DFT results

DFT-PBEsol run on Zn3Al2O6 in R3m finished: low-frequency dielectric constant = 11
DFT-PBEsol run on Br6 In1 K1 Sr2 in R3 finished: low-frequency dielectric constant = 8
DFT-PBEsol run on K1 Li2 Sb1 in R-3m (remark: doubtful) finished: low-frequency dielectric constant = 13
DFT-PBEsol run on As1 Ca1 Ga1 O1 in P63mc finished: low-frequency dielectric constant = 15
DFT (r2SCAN) run on Cu1 K1 Na4 O2 Se1 in P4/mmm finished: low-frequency dielectric constant = 7
DFT (r2SCAN) run on orthorhombic Bi2SiO5 in Cmc21 finished: low-frequency dielectric constant = 35 [experiment: static permittivity = 30 (orthorhombic)]
DFT (r2SCAN) run on Na1 Se1 Te1 Y1 in I212121, +1.6% (001) biaxial strain, out-of-plane dimension fixed finished: low-frequency dielectric constant = 10
DFT-PBEsol run on Cd1 Mg1 Se4 Zn2 in P3m1 (remark: doubtful) finished: low-frequency dielectric constant = 10
DFT (r2SCAN) run on Ag3 Li1 S3 Se1 Ti1 in R3m (remark: doubtful: two programs disagree under PBEsol) finished: low-frequency dielectric constant = 19
DFT (r2SCAN) run on Au1 Ba1 Na1 Se1 Te1 in P2 finished: low-frequency dielectric constant = 11
DFT-PBEsol run on Br1 Cl1 I1 Li3 in Cc, under biaxial strain of -1.5% in the (100) plane finished: low-frequency dielectric constant = 5
DFT (r2SCAN) run on tetragonal SrMoO4 finished: low-frequency dielectric constant = 9 [experiment: static permittivity = 9.49 (ceramic, microwave frequency)]